{"formula": "Ru2Ir2Co", "sg": "Immm", "xc": "r2SCAN meta-GGA", "lowest optical phonon frequency at Γ (imaginary shown as negative) [cm^-1]": 110.8}
{"formula": "hexagonal AgTlS", "sg": "P-6m2", "xc": "DFT-LDA", "G_Hill [GPa]": 13.72, "Young's modulus E in the Hill approximation [GPa]": 38.10, "polycrystalline Poisson's ratio ν (Hill average)": 0.389, "vL (polycrystal) [km s⁻¹]": 2.956, "transverse acoustic velocity vT in polycrystalline form [km s⁻¹]": 1.262, "ΘD (elastic) [K]": 151.3}
{"formula": "Mg2CoAl3", "sg": "P63/mmc", "xc": "optB86b-vdW", "volume per atom [Å^3/atom]": 16.1}
{"formula": "BaCaCdP2", "sg": "Cmc21", "xc": "mBEEF", "electron band mass [m0]": 0.40}
{"formula": "tetragonal SrMgAl3", "sg": "I-4m2", "xc": "DFT (PBEsol)", "c33 [GPa]": 114.4, "c44 [GPa]": 46.56, "free-carrier plasma energy averaged over all directions [eV]": 4.093, "in-plane Drude plasma frequency [eV]": 4.623, "unscreened plasma frequency along c [eV]": 2.739, "bulk resistivity × MFP, directional mean [10⁻¹⁶ Ω m²]": 22.35}
{"formula": "rhombohedral CaPdZnGe", "sg": "R3m", "xc": "DFT-LDA", "calculated band-gap energy [eV]": 0.00}
{"formula": "rhombohedral NaBiSeTe", "sg": "R3m", "xc": "r2SCAN meta-GGA", "electron band mass [m0]": 0.18}
{"formula": "monoclinic BaZnSn", "sg": "C2/m", "xc": "PET-OMat-S (machine-learned potential)", "formation energy per atom [eV per atom]": -0.48}
{"formula": "tetragonal EuRhSi", "sg": "P4/nmm", "xc": "r2SCAN+SOC", "DOS within ~0.2 eV of EF [states/eV per atom]": 0.922, "largest atomic spin magnetic moment [μ_B]": 6.521, "largest absolute orbital contribution to an atom's magnetic moment [μ_B]": 0.304}
{"formula": "tetragonal Ti2ZrAl5", "sg": "I4/mmm", "xc": "DFT-LDA", "volume per atom [Å^3/atom]": 15.9}
{"formula": "trigonal SrSbBiO6", "sg": "P312", "case": "+3% strain applied along the [11-20] axis", "xc": "r2SCAN meta-GGA", "cell parameter a [Å]": 5.423, "lattice parameter c [Å]": 5.329, "density [g cm⁻³]": 6.166, "mean nearest-neighbour (NN) spacing [Å]": 2.077, "shortest Bi nearest-neighbour distance [Å]": 2.107, "longest center-to-vertex distance in the Bi coordination polyhedron [Å]": 2.132}
{"formula": "V5Ru", "sg": "Cmmm", "case": "-0.75% biaxial strain in the (100) plane", "xc": "r2SCAN meta-GGA", "remark": "without LO-TO splitting", "highest phonon wavenumber at q = 0 (without LO–TO splitting) [cm^-1]": 314}
{"formula": "orthorhombic Mg2Cd3O5", "sg": "Imm2", "xc": "r2SCAN meta-GGA", "density [g cm⁻³]": 5.422, "mean nearest-neighbour (NN) spacing [Å]": 2.050, "cell parameter a [Å]": 3.399, "length of lattice vector b [Å]": 17.62, "lattice parameter c [Å]": 4.765, "mean Cd–neighbor distance (4 nearest neighbors) [Å]": 2.191}
{"formula": "orthorhombic KLaGe2O6", "sg": "Imm2", "xc": "MACE-MPA-0 (machine-learned potential)", "formation energy per atom [eV per atom]": -2.20}
{"formula": "PtCuAgSb", "sg": "F-43m", "xc": "LAK", "calculated band-gap energy [eV]": 0.00}
{"formula": "tetragonal In4AlP4As", "sg": "I-4m2", "xc": "r2SCAN meta-GGA", "lowest optical phonon frequency at Γ (imaginary shown as negative) [cm^-1]": 50.06}